{"compound": "Ta4SnC2As", "space_group": "P-6m2", "system": "Zr substituting for Ta (site 1 of 2), 1 in 16", "method": "r²SCAN", "substitution energy [eV]": -1.03}
{"compound": "ilmenite-type MgTiO3", "system": "Pd_Ti, 1 in 8", "method": "rev-vdW-DF2", "remark": "doubtful: it includes the strain energy of another functional's geometry", "substitution energy [eV]": 8.91}
{"compound": "intermetallic ZrNi6Al", "space_group": "P4/mmm", "system": "Cu_Ni (next to 4 Al and 8 Ni), 1 in 24", "method": "N12", "substitution energy [eV]": 0.09}
{"compound": "BeAg2SnS4", "space_group": "I-4", "system": "Ge substituting for Sn, 1 in 4", "method": "r²SCAN", "substitution energy [eV]": 0.15}
{"compound": "Ru4Cu3O12", "space_group": "Im-3", "system": "S substituting for O, 1 in 24", "method": "MACE-MPA-0 (machine-learned potential)", "substitution energy [eV]": 2.02}
{"compound": "intermetallic ZrIrSn", "space_group": "P-62c", "system": "Ga_Sn, 1 in 12", "method": "r²SCAN", "substitution energy [eV]": -0.29}
{"compound": "intermetallic TaVFe4", "space_group": "F-43m", "system": "Ru_Fe, 1 in 16", "method": "r²SCAN", "remark": "doubtful", "substitution energy [eV]": -0.13}
{"compound": "MgCdZn2Te4 (magnesium cadmium zinc telluride)", "space_group": "P3m1", "system": "Bi_Te (next to 4 Zn), 1 in 16", "method": "BEEF-vdW", "substitution energy [eV]": 1.81}
{"compound": "LaPd6In", "space_group": "P4/mmm", "system": "Sn substituting for In, 1 in 4", "method": "r²SCAN", "substitution energy [eV]": -0.13}
{"compound": "intermetallic Be4CoAl", "space_group": "F-43m", "system": "Ni_Co, 1 in 8", "method": "DFT-LDA", "remark": "doubtful: it includes the strain energy of another functional's geometry", "substitution energy [eV]": 0.49}
{"compound": "CdHg5SeTe5", "space_group": "P1", "system": "I substituting for Te (site 1 of 5), 1 in 10", "method": "OFR2", "remark": "doubtful: it includes the strain energy of another functional's geometry", "substitution energy [eV]": -0.11}
{"compound": "scheelite-type ScVO4", "space_group": "I41/a", "system": "Ta_V, 1 in 8", "method": "GGA-PBEsol", "substitution energy [eV]": -1.46}
{"compound": "YZnNiGe2 (yttrium zinc nickel germanide)", "space_group": "I-4m2", "system": "Hf_Y, 1 in 5", "method": "r²SCAN", "substitution energy [eV]": 1.86}
{"compound": "intermetallic TiNi7", "space_group": "Fm-3m", "system": "Hf_Ti, 1 in 4", "method": "r²SCAN", "remark": "doubtful", "substitution energy [eV]": 0.23}
{"compound": "Hf2ZrS4Se2", "system": "Sc substituting for Zr in a sheet, 1 in 4", "method": "SevenNet-l3i5 (machine-learned potential)", "substitution energy [eV]": 0.03}
{"compound": "intermetallic Ti2WAgAl8", "space_group": "P4mm", "system": "Cd_Al (next to 8 Al and 4 W), 1 in 16", "method": "r²SCAN", "remark": "doubtful: the cells may be in different spin or electronic states, so their differences needn't come from the stated change", "substitution energy [eV]": 1.05}
{"compound": "BaH5O3Br", "space_group": "P4/nmm", "system": "Cl_O (1-fold site), 1 in 12", "method": "rVV10", "substitution energy [eV]": 3.22}
{"compound": "intermetallic RhPtGa4", "space_group": "P4/mmm", "system": "Zn_Ga, 1 in 16", "method": "r²SCAN", "substitution energy [eV]": 0.29}
{"compound": "intermetallic Mg3TiRh4", "space_group": "P4/mmm", "system": "Pd_Rh, 1 in 16", "method": "HSE", "substitution energy [eV]": -0.25}
{"compound": "CsCl-type RuAl", "system": "Cd_Ru, 1 in 16", "method": "r²SCAN", "substitution energy [eV]": 0.97}
{"compound": "Pb3Sn2S2Te3", "space_group": "Cm", "system": "In_Sn (next to 3 S and 3 Te), 1 in 6", "method": "HSE", "remark": "doubtful: it includes the strain energy of another functional's geometry", "substitution energy [eV]": 0.21}
{"compound": "Ga3Al2As3Sb2", "space_group": "Cm", "system": "Te substituting for As (next to 1 Al and 3 Ga), 1 in 9", "method": "PET-OMat-S (machine-learned potential)", "substitution energy [eV]": 0.26}
{"compound": "intermetallic TiBi4", "space_group": "C2/c", "system": "Hf_Ti, 1 in 6", "method": "GGA-PBEsol", "substitution energy [eV]": 0.23}
{"compound": "Mg2InSbN4", "space_group": "Pmn21", "system": "Bi substituting for Sb, 1 in 4", "method": "r²SCAN+D3(BJ)", "substitution energy [eV]": 2.03}